Calculated properties

formula	symmetry	case	method	remark	result	experimental value
LaTaO4	Cmc21	Mo substituting for La, 1 in 4	B3PW91	doubtful	computed largest energy gap near the Fermi level 2.389 eV	-
MgInGaO$_{4}$	Imma, orthorhombic	substitutional Si on the In site (SiIn), 1 out of 4	DFT-PBEsol	-	computed largest energy gap near the Fermi level 1.928 eV; computed HOMO-LUMO energy gap ΔE$_{HL}$ 0.000 eV	-
cubic titanium disulfide	-	substitutional P on the Ti site (PTi), 1 out of 16	DFT-HSE06	-	computed largest energy gap near the Fermi level 0.231 eV; computed HOMO-LUMO energy gap ΔE$_{HL}$ 0.000 eV	undoped TiS2 (C6 (CdI2 type), P-3m1): optical gap 0.7 eV (298 K, near-stoichiometric, slightly Ti-rich)
potassium germyl	Pm, monoclinic	-	r2SCAN+D3(BJ)	-	computed largest energy gap near the Fermi level 3.101 eV; computed HOMO-LUMO energy gap ΔE$_{HL}$ 3.101 eV	-
AgAlSiSe4	I-4	Mn substituting for Ag, 1 in 5	AM05	-	computed largest energy gap near the Fermi level 1.432 eV; computed HOMO-LUMO energy gap ΔE$_{HL}$ 0.000 eV	-
ordered AlAs$_{0.75}$Sb$_{0.25}$	I$\bar{4}$2m, tetragonal	-	DFT-r2SCAN	-	computed largest energy gap near the Fermi level 1.486 eV; computed HOMO-LUMO energy gap ΔE$_{HL}$ 1.486 eV	-
BaPbSn$_{2}$O$_{6}$	Pmm2, orthorhombic	substitutional La on the Ba site (LaBa), 1 out of 4	vdW-DF2	-	computed largest energy gap near the Fermi level 0.919 eV; computed HOMO-LUMO energy gap ΔE$_{HL}$ 0.000 eV	-
Zn$_{7}$S$_{5}$Se$_{2}$	Imm2, orthorhombic	neutral S vacancy (VS) (site 1 of 3), calculated in a cell of 28 atoms	DSH	-	computed largest energy gap near the Fermi level 2.839 eV; computed HOMO-LUMO energy gap ΔE$_{HL}$ 2.839 eV	-